| Compound | Symmetry | Case | Functional | Volume [Å³ per atom] |
|---|---|---|---|---|
| In2HfN2 | P-3m1 | - | r2SCAN | 17.3 |
| hexagonal ThPt3Be2 | P6/mmm | - | PBEsol | 15.2 |
| NiHf11O24 | P-1 | no spin | r2SCAN | 11.4 |
| triclinic PdSb32O47 | P1 | - | HSEsol | 16.5 |